At the mBEEF level, Fe₂Al₂Si [P3̄m1] shows a density of states within about 0.2 eV of the Fermi energy of 0.780 states/eV per atom.

According to r2SCAN meta-GGA, Hf₃Ta₃Si₄ [Amm2] (uniaxial strain ∥ [100]: -1%) has a density of states within about 0.2 eV of the Fermi energy of 0.280 states/eV per atom, a strain-induced change in total energy of 1.155 meV/atom and a uniaxial stress (tension positive) of -1.998 GPa.

At the optPBE-vdW level, WTa2S4Se2 [P-6m2] shows a density of states within about 0.2 eV of the Fermi energy of 0.600 states/eV per atom.

According to r2SCAN meta-GGA, TaIr [Pm3̄m] has a density of states within about 0.2 eV of the Fermi energy of 1.254 states/eV per atom and a Fermi velocity averaged over the Fermi surface of 5.009 10⁵ m/s.

At the DFT-LDA level, Hf₄AlC₂Te [P6̄m2] shows a density of states within about 0.2 eV of the Fermi energy of 0.210 states/eV per atom.

At the DFT (PBEsol) level, Ta₂CoNiSi₄ [Pm] shows a density of states within about 0.2 eV of the Fermi energy of 0.333 states/eV per atom.

At the LAK level, Y4AgAl3 [Pmm2] shows a density of states within about 0.2 eV of the Fermi energy of 0.823 states/eV per atom.

At the DFT (PBEsol) level, AgCo₄Ni₃ [P3m1] shows a density of states within about 0.2 eV of the Fermi energy of 1.050 states/eV per atom, a spin polarisation near the Fermi level of -67.24 % and a maximum site-projected spin moment of 1.723 Bohr magnetons.

According to r2SCAN+SOC, Tl₂WBr₆ [Fm3̄m] ((111) biaxial strain, ε = -2%) has a density of states within about 0.2 eV of the Fermi energy of 0.947 states/eV per atom, a strain-induced change in total energy of 3.199 meV/atom and an avg. in-plane stress (+ = tension) of -0.909 GPa.

According to DFT (PBEsol), YPt₂Sn₂ [I4/mmm] has a density of states within about 0.2 eV of the Fermi energy of 0.509 states/eV per atom.

According to MVS, CoPd₅ [P6̄m2] has a density of states within about 0.2 eV of the Fermi energy of 1.120 states/eV per atom, a spin polarisation near the Fermi level of -69.62 % and a maximum site-projected spin moment of 2.245 Bohr magnetons.

According to AM05, Ru₂MoNiAl₄ [P4mm] has a density of states within about 0.2 eV of the Fermi energy of 0.689 states/eV per atom.